First-principles data

With r2SCAN+D3(BJ), we obtain for a freestanding sheet of HfSSe (space group No. 10) (2-layer stack) a mean nearest-neighbour distance of 2.578 Å, a separation of the outermost nuclei along the surface normal of 9.296 Å and a mean interlayer d-spacing of 6.099 Å.
Calculations on eta-AuSn4(001) (space group No. 68) (6.5 Å thick film) with r²SCAN yield a mean nearest-neighbour distance of 2.703 Å, a vertical distance between the film's topmost and bottommost nuclei of 4.754 Å and a smallest interatomic separation of 2.700 Å.
Calculations on MnFeNi(110) (space group No. 107) (8.6 Å thick film) with GGA-PBEsol (remark: doubtful) yield a mean nearest-neighbour distance of 2.418 Å, a vertical distance between the film's topmost and bottommost nuclei of 7.526 Å and a smallest interatomic separation of 2.399 Å.
Calculations on the (001) surface of NbPdSi (space group Pnma) (3.7 Å film) with GGA-PBE yield a mean nearest-neighbour distance of 2.476 Å, a vertical distance between the film's topmost and bottommost nuclei of 2.124 Å and a smallest interatomic separation of 2.414 Å.
Calculations on HfTi2Fe(110) (space group No. 123) (8.4 Å thick film) with LDA (remark: doubtful) yield a mean nearest-neighbour distance of 2.493 Å, a vertical distance between the film's topmost and bottommost nuclei of 6.285 Å and a smallest interatomic separation of 2.337 Å.
With GGA-PBEsol, we obtain for rock-salt TiN(110) (space group No. 225) (4.5 Å thick film) a mean nearest-neighbour distance of 2.042 Å, a vertical distance between the film's topmost and bottommost nuclei of 2.934 Å and a smallest interatomic separation of 1.995 Å.
With GGA-PBEsol, we obtain for ordered W0.4Mo0.6(010) (space group No. 69) (4.4 Å thick film) a mean nearest-neighbour distance of 2.554 Å, a vertical distance between the film's topmost and bottommost nuclei of 2.091 Å and a smallest interatomic separation of 2.486 Å.
With GGA-PBE, we obtain for Fe2CoAg(110) (space group No. 47) (6.4 Å thick film) a mean nearest-neighbour distance of 2.461 Å, a vertical distance between the film's topmost and bottommost nuclei of 4.564 Å and a smallest interatomic separation of 2.312 Å.
Calculations on NaBiS2(11-20) (space group No. 166) (4.1 Å thick film) with r²SCAN yield a mean nearest-neighbour distance of 2.572 Å, a vertical distance between the film's topmost and bottommost nuclei of 1.662 Å and a smallest interatomic separation of 2.518 Å.
Calculations on Zr2AlN(10-10) (space group No. 194) (11.2 Å thick film) with GGA-PBEsol yield a mean nearest-neighbour distance of 2.377 Å, a vertical distance between the film's topmost and bottommost nuclei of 9.715 Å and a smallest interatomic separation of 2.179 Å.
With rVV10, we obtain for a sheet of rhombohedral graphite (C) (space group R-3m) (1 layer) a mean nearest-neighbour distance of 1.426 Å, a separation of the outermost nuclei along the surface normal of 0.000 Å and a lattice constant a of 2.470 Å.
With GGA-PBEsol, we obtain for TaWMo(110) (space group No. 107) (11.2 Å thick film) a mean nearest-neighbour distance of 2.682 Å, a vertical distance between the film's topmost and bottommost nuclei of 8.972 Å and a smallest interatomic separation of 2.621 Å.
With GGA-PBEsol, we obtain for the (010) surface of Zr3WRu2Si3 (space group Amm2) (17.7 Å film) a mean nearest-neighbour distance of 2.557 Å, a vertical distance between the film's topmost and bottommost nuclei of 16.29 Å and a smallest interatomic separation of 2.388 Å.
With GGA-PBEsol, we obtain for Cu2CdSnO4(010) (space group No. 12) (4.9 Å thick film) a mean nearest-neighbour distance of 1.883 Å, a vertical distance between the film's topmost and bottommost nuclei of 3.249 Å and a smallest interatomic separation of 1.774 Å.
Calculations on the (100) surface of HfTiO4 (space group C2/m) (12.1 Å film) with GGA-PBEsol yield a mean nearest-neighbour distance of 1.893 Å, a vertical distance between the film's topmost and bottommost nuclei of 10.40 Å and a smallest interatomic separation of 1.710 Å.
With GGA-PBE, we obtain for ordered Mg0.5Zn0.5O(10-10) (space group No. 166) (3.5 Å thick film) a mean nearest-neighbour distance of 1.991 Å, a vertical distance between the film's topmost and bottommost nuclei of 2.341 Å and a smallest interatomic separation of 1.964 Å.